DFT results

When an Agᵢ center in monoclinic HfO₂ (most stable geometry for each charge state) is calculated with HSE06 (remark: the supercell may bias an open shell's anisotropy; not checked against measurements), the shift of the defect formation energy on -1.5% hydrostatic volume change, q = +2, Fermi level pinned at the valence band maximum is 216 meV, the shift of the defect formation energy on +1.5% hydrostatic volume change, q = +2, Fermi level pinned at the valence band maximum is -242 meV, the formation energy at -2% (001) biaxial strain relative to the unstrained crystal, charge state +2, Fermi level at the valence band maximum is 318 meV, the formation energy at +2% (001) biaxial strain relative to the unstrained crystal, charge state +2, Fermi level at the valence band maximum is -370 meV, the formation energy relative to the unstrained crystal at -1% strain under [100] uniaxial stress, charge +2, Fermi energy at the valence band edge is 41 meV and the formation energy relative to the unstrained crystal at +1% strain under [100] uniaxial stress, charge +2, Fermi energy at the valence band edge is -46 meV.
When an H atom (of a hydroxyl; nearest O at 0.968 and 2.53 Å; its O has In at 2.06 Å (which has 4 O), In at 2.30 Å (5 O)) at interstitial H (charge +1; as a hydroxyl; nearest metals In at 2.6 Å, In at 2.6 Å, Zn at 3.7 Å, Zn at 3.7 Å and Zn at 3.8 Å) in low-density a-InGaZnO₄ (ρ = 4.75 g/cm³) is calculated with LAK on r2SCAN geometries (remark: such values missed their lab check, which had only other elements; a learned potential made the glass), the C_Q(²H) is 0.298 MHz and the quadrupole asymmetry parameter η is 0.10.
We ran PBE0-D3(BJ)//ωB97X-D3(BJ) on a reaction intermediate along the gas-phase insertion pathway from AlH(CH₃)₂ and SiCl₂ to Al(SiHCl₂)(CH₃)₂ (off-pathway species, S = 0, with both reactant-side and product-side bonds) (remark: not checked against measurements) and found that its ΔH_298 with respect to the isolated reactants is -138.6 kJ/mol.
We ran HSE06 on r2SCAN+rVV10 geometries on halite-type AlN with indium replacing 4.17% of the host cations (zero stress, one Al₄₆In₂N₄₈ special quasirandom structure (SQS)) (remark: the same calculation in r2SCAN+rVV10 missed its lab check) and found that its energy relative to the wurtzite phase is 350.6 meV per formula unit.
When an adlayer of CN on Ni/Si-terminated NiSi(111) (1.16 nm² cell) is calculated with optB88-vdW//rev-vdW-DF2 (remark: not checked against measurements; the surface itself rearranges), the Ē_f per adsorbate (θ = 8.6 nm⁻², zero of energy: CH₄(g), NH₃(g), H₂(g)) is 2.54 eV and the Ē_f per adsorbate (θ = 10.4 nm⁻², zero of energy: CH₄(g), NH₃(g), H₂(g)) is 2.77 eV.
When initially bare Al(110), after adsorbing 4.4 N per nm² (0.90 nm² cell) is calculated with r2SCAN+rVV10 (remark: a rebuilt layer, which a real surface needn't reach), the pre-modification mean Bader charge of surface Al that becomes bonded to 1 added N is 0.02 e, the mean interatomic distance, prior to modification, along the Al–Al back bonds that stay intact, for surface Al binding 1 added N is 2.812 angstrom and the mean interatomic distance along intact Al–Al back bonds in the modified surface, for surface Al binding 1 added N is 2.871 angstrom.
When the reaction O-[C3H9Si]* + HfCl4 → O-HfCl3* + [C3H9Si]Cl at a full inhibitor layer of (dimethylamino)trimethylsilane (bound by SiMe3(NMe2) + H* → SiC3H9* + C2H7N; 2.0 per nm²), less one molecule per cell, on β-Si3N4(0001) with 6.0 OH and 6.0 NH per nm² (1.50 nm² cell, gas at 10 Pa) is calculated with transition-state theory on optB88-vdW//r2SCAN+rVV10 (remark: not checked against measurements; the slab has a lower form; with estimated vibrations), the log10 of the rate constant from the adsorbed state in s⁻¹ at 250 °C is -20.5.
When hydrolysis of the Si–N bond in the SiCN cluster model Si(CH₂SiH₃)(OH)₂-NHSiH₃ by H2O in aqueous solution (direct reaction in pure water with 3 more waters included explicitly, no intermediate adduct) is calculated with ωB97M-V/SMD//B3LYP-D4 (remark: this method missed its lab check), the Gibbs free energy of association of the separated reactants into the reactant complex at 25 °C is 13.8 kJ/mol, the relative Gibbs energy of the TS at 25 °C (Si-O formation, Si-N cleavage and 3 H transfers, separated reactants = 0) is 94.2 kJ/mol and the ΔGPC relative to isolated reactants (T = 25 °C) is -19.3 kJ/mol.